| Formula | Symmetry | Case | Theory | Remark | Result |
|---|---|---|---|---|---|
| clean Si-Co-Si trilayer-terminated CoSi2(111) | - | surface Si atom (bonded to 3 Co and 2 Si, and to Si of the adsorbate; level with the adsorbate-free surface's top heavy atom) beside reacted SiBr4 (split into Br2Si (on Co and Si) and 2 × Br (on Co and Si)), coverage 0.91 per nm² | r2SCAN on r2SCAN+rVV10 geometries | other products may be lower | Bader charge on Si in the ground state 0.45 e; Bader atomic charge q(Si) in the core-hole final state, hole charge counted -0.57 e |
| (2×2)-O_fcc/Pt(111) at θ_O = 0.25 | - | Si atom (in C3H9Si; bonded to 3 C, and to O of the surface) of reacted SiMe3Cl (split into C3H9Si (on O) and Cl (on Pt)), coverage 0.94 per nm² | r2SCAN on r2SCAN+rVV10 geometries | other products may be lower | Bader charge on Si in the ground state 2.87 e; Bader atomic charge q(Si) in the core-hole final state, hole charge counted 2.20 e; Bader electrons gained by the adsorbate upon core-hole creation (overestimates the charge transfer) 0.46 |
| bare TiSi2 (001) substrate (C54 phase) | - | surface Si atom (bonded to Si and 4 Ti, and to Mo of the adsorbate; 0.1 Å below the adsorbate-free surface's top heavy atom) beside intact adsorbed MoOCl4, coverage 0.64 per nm² | r2SCAN on r2SCAN+rVV10 geometries | the thin slab distorts; the surface is metastable, as it has a lower form; partly dissociated, with a bond stretched by over 18%; at best metastable, as a reacted form is lower | Bader charge on Si in the ground state -0.39 e; Bader atomic charge q(Si) in the core-hole final state, hole charge counted -1.01 e |
| alpha-quartz SiO2 | P3221, no. 154 | Ir interstitial defect (Ir_i), charge +3, atom: Si with 4 O at 1.56 to 1.71 Å, 2.8 Å from the defect | r2SCAN meta-GGA | - | ground-state Bader charge of Si 3.22 e; defect-induced change in the Bader charge on silicon -0.01 e |
| MIM structure with a monoclinic HfO2(010) dielectric and TiN(001) electrodes | - | added Si atom (bonded to 1 O at 1.68 Å and 3 N at 1.78 to 1.88 Å; 0.5 Å outside the electrode's outer plane) at Si on Ti's site (0.5 Å outside the electrode's outer plane) in a stack | r2SCAN meta-GGA | one small model of the interface; the stack has a lower, rebuilt form | Bader charge on Si in the ground state 3.11 e |
| monoclinic HfO2 | P21/c | Si on Hf's site next to interstitial Cu, charge -1, atom: Si with 3 O at 1.68 to 1.73 Å and 1 Cu at 2.16 Å, part of the defect | r2SCAN meta-GGA | - | ground-state Bader charge of Si 2.12 e |
| clean β-Si3N4(0001) surface | - | surface Si atom (bonded to 3 N and H; 0.3 Å below the adsorbate-free surface's top heavy atom) beside intact adsorbed GeH4, coverage 0.67 per nm² | r2SCAN on r2SCAN+rVV10 geometries | the surface is metastable, as it has a lower form; at best metastable, as a reacted form is lower | Bader charge on Si in the ground state 2.95 e; Bader atomic charge q(Si) in the core-hole final state, hole charge counted 2.71 e |
| IrSi | Pnma, no. 62 | MnP-type structure, axes b < a < c | r2SCAN meta-GGA | - | Bader charge of Si on the site beside 6 Ir and 2 Si 1.32 e; Bader charge of Ir on the site beside 6 Si and 2 Ir -1.32 e |
| Al3Nb | I4/mmm, no. 139 | Si diffusing by the vacancy mechanism, on Al's site, paired with a vacancy of Al | r2SCAN meta-GGA | - | Bader charge on Si at the saddle point -1.37 e; Si magnetic moment at the saddle point 0 μ_B; relaxation volume at the saddle point -4.6 Å³; minimum Si-Al distance at the transition state 2.68 Å; minimum Si-Nb distance at the transition state 2.79 Å |
| ZrSi2 | Cmcm, no. 63 | C49 structure, axes c < a < b | r2SCAN meta-GGA | - | Bader charge of Si on the site with 2 Si and 6 Zr neighbors -0.85 e; Zr Bader charge in its ZrSi_10 coordination unit 1.40 e; Bader charge of Si on the site with 4 Si and 4 Zr neighbors -0.55 e |
| pristine p(2×2)-reconstructed Si(100) with buckled dimers | - | Si atom (bonded to 2 H and 2 N) of intact adsorbed SiH2(NHtBu)2, coverage 0.42 per nm² | r2SCAN on r2SCAN+rVV10 geometries | at best metastable, as a reacted form is lower | Bader charge on Si in the ground state 2.82 e; Bader atomic charge q(Si) in the core-hole final state, hole charge counted 2.26 e; Bader electrons gained by the adsorbate upon core-hole creation (overestimates the charge transfer) 0.30 |
| HfSiO4 | I41/amd, no. 141 | Si antisite on the Hf site complexed with an O vacancy defect (SiHf–VO), charge 0, atom: Si with 5 O at 1.71 to 1.92 Å and 1 Si at 2.54 Å, part of the defect | r2SCAN meta-GGA | - | ground-state Bader charge of Si 3.18 e; defect-induced change in the Bader charge on silicon -0.01 e |
| CoSi | P213, no. 198 | B20 structure | r2SCAN meta-GGA | - | Bader charge of Si on the site beside 7 Co and 6 Si 0.56 e; Bader charge of Co on the site beside 7 Si and 6 Co -0.56 e |
| Si at an Ta site in a-Ir45Ta55 | - | mean over sites | r2SCAN meta-GGA | a learned potential made the glass | electrons lost by Si according to Bader charge analysis -0.14 e; atoms-in-molecules (AIM) volume of Si 13.4 Å³; on-site magnetic moment of Si 0 μ_B; nearest-neighbour distance from Si 2.50 Å |
| bare zinc-blende ZnS(110) | - | Si atom (bonded to 3 C and Cl) of intact adsorbed SiMe3Cl, coverage 0.82 per nm² | r2SCAN on r2SCAN+rVV10 geometries | - | Bader charge on Si in the ground state 2.79 e; Bader atomic charge q(Si) in the core-hole final state, hole charge counted 1.86 e; Bader electrons gained by the adsorbate upon core-hole creation (overestimates the charge transfer) 0.11 |
| bare wurtzite ZnO(10-10) | - | Si atom (in C4H12NSi; bonded to 2 H and N, and to O of the surface) of the adsorbed product of the step SiH2(NEt2)2 → SiH2(NEt2)* + NEt2*, coverage 0.75 per nm² | r2SCAN on r2SCAN+rVV10 geometries | the product may have lower forms | Bader charge on Si in the ground state 2.88 e; Bader atomic charge q(Si) in the core-hole final state, hole charge counted 2.41 e; Bader electrons gained by the adsorbate upon core-hole creation (overestimates the charge transfer) 0.33 |
| 4H-SiC | - | Si-site Be complexed with C-site P (BeSi–PC), 4H polytype, charge -1, on the Si site with 4 C at 1.89 to 1.90 Å and the C site with 4 Si at 1.89 Å, atom: Si with 3 C at 1.86 to 1.87 Å and 1 P at 2.14 Å, 2.1 Å from the defect | r2SCAN meta-GGA | - | ground-state Bader charge of Si 2.65 e; defect-induced change in the Bader charge on silicon -0.08 e |
| VN | P-6m2 | Si migration by the vacancy mechanism, on V's site, paired with a vacancy of V | r2SCAN meta-GGA | a structure wasn't relaxed in its final electronic state | Bader charge of Si in the lowest-energy configuration 2.81 e; magnetic moment of the silicon atom in the minimum-energy configuration 0.02 μ_B; ΔV_rel (ground state) 1.4 Å³; shortest Si-N distance in the lowest-energy state 1.69 Å |
| amorphous InGaZnO4 with 6.9 OH per nm² | - | Si atom (in C8H23N2Si; bonded to 2 H and 2 N, and to O of the surface) of reacted SiH2(NEt2)2 (turned into C8H23N2Si (with H from the slab, on Ga and O)), coverage 0.43 per nm² | r2SCAN on r2SCAN+rVV10 geometries | one small patch, and a learned potential made the glass; the surface is metastable, as it has a lower form; other products may be lower | Bader charge on Si in the ground state 2.88 e; Bader atomic charge q(Si) in the core-hole final state, hole charge counted 2.40 e; Bader electrons gained by the adsorbate upon core-hole creation (overestimates the charge transfer) 0.30 |
| Ru(0001), with a quarter layer of O in hcp hollows (2×2) | - | Si atom (bonded to 4 Br, and to O of the surface) of intact adsorbed SiBr4, coverage 0.99 per nm² | r2SCAN on r2SCAN+rVV10 geometries | at best metastable, as a reacted form is lower | Bader charge on Si in the ground state 2.49 e; Bader atomic charge q(Si) in the core-hole final state, hole charge counted 1.47 e; Bader electrons gained by the adsorbate upon core-hole creation (overestimates the charge transfer) 1.07 |
| zincblende GaAs | F-43m, no. 216 | Ga-site Be complexed with Ga-site Si (BeGa–SiGa), charge 0, atom: Si with 4 As at 2.39 to 2.41 Å, part of the defect | r2SCAN meta-GGA | - | ground-state Bader charge of Si 1.14 e |
| Si2N2O | Cmc21 | vanadium (V, which isn't a vacancy) on Si's site, charge +1, atom: Si with 1 O at 1.61 Å and 3 N at 1.71 to 1.76 Å, 3.0 Å from the defect | r2SCAN meta-GGA | - | ground-state Bader charge of Si 3.13 e; defect-induced change in the Bader charge on silicon 0.00 e |
| clean Cu(100) | - | Si atom (in H8NSi3; bonded to 3 H and N) of reacted trisilylamine (split into H8NSi3 (on Cu) and H (on Cu)), coverage 0.99 per nm² | r2SCAN on r2SCAN+rVV10 geometries | other products may be lower | Bader charge on Si in the ground state 2.70 e; Bader atomic charge q(Si) in the core-hole final state, hole charge counted 1.77 e; Bader electrons gained by the adsorbate upon core-hole creation (overestimates the charge transfer) 0.66 |
| pristine p(2×2)-reconstructed Ge(100) with buckled dimers | - | Si atom (bonded to 3 Cl and Si, and to Ge of the surface) of intact adsorbed Si2Cl6, coverage 0.78 per nm² | r2SCAN on r2SCAN+rVV10 geometries | at best metastable, as a reacted form is lower | Bader charge on Si in the ground state 2.06 e; Bader atomic charge q(Si) in the core-hole final state, hole charge counted 0.99 e; Bader electrons gained by the adsorbate upon core-hole creation (overestimates the charge transfer) 0.67 |
| bare W(110) | - | Si atom (bonded to H and 3 N) of intact adsorbed SiH(NMe2)3, coverage 0.88 per nm² | r2SCAN on r2SCAN+rVV10 geometries | at best metastable, as a reacted form is lower | Bader charge on Si in the ground state 2.42 e; Bader atomic charge q(Si) in the core-hole final state, hole charge counted 1.72 e; Bader electrons gained by the adsorbate upon core-hole creation (overestimates the charge transfer) 0.89 |
| bare NiSi(010), in the setting Pnma, whose b is the shortest axis | - | surface Si atom (bonded to 4 Ni and Si, and to N of the adsorbate; 0.2 Å above the adsorbate-free surface's top heavy atom) beside intact adsorbed HfCp(NMe2)3, coverage 0.44 per nm² | r2SCAN on r2SCAN+rVV10 geometries | the thin slab distorts; the surface is metastable, as it has a lower form | Bader charge on Si in the ground state 0.67 e; Bader atomic charge q(Si) in the core-hole final state, hole charge counted -0.01 e |
| zincblende InP | - | P-site N complexed with In-site Si (NP–SiIn), charge +1, atom: Si with 1 N at 1.79 Å and 3 P at 2.34 Å, part of the defect | r2SCAN meta-GGA | - | ground-state Bader charge of Si 2.10 e |
| bare α-Al2O3(0001) | - | Si atom (in Cl2Si; bonded to 2 Cl, and to 3 O of the surface) of the adsorbed product of the step SiCl3* → SiCl2* + Cl* (earlier: Si2Cl6 dissociates at its bond to SiCl3; SiCl3 = trichlorosilyl), coverage 0.73 per nm² | r2SCAN on r2SCAN+rVV10 geometries | the product may have lower forms | Bader charge on Si in the ground state 3.06 e |
| V2N | P-31m, no. 162 | N-site Si (Si_N), the lowest of the inequivalent sites | r2SCAN meta-GGA | - | QTAIM atomic charge q(Si) -1.12 e; atomic magnetic moment of silicon 0 μ_B; relaxation volume ΔV_rel 13.3 Å³; minimum Si-V distance 2.23 Å |
| chlorine-passivated Si0.5Ge0.5(100)-2×1 surface (one Cl on each dimer atom) | - | surface Si atom (bonded to Cl and 2 Ge, and to Cl of the adsorbate; 1.1 Å below the adsorbate-free surface's top heavy atom) beside reacted Cl2 (split into 2 × Cl (on Si)), coverage 0.82 per nm² | r2SCAN on r2SCAN+rVV10 geometries | one random arrangement of the alloy; other products may be lower | Bader charge on Si in the ground state 1.56 e; Bader atomic charge q(Si) in the core-hole final state, hole charge counted 0.87 e |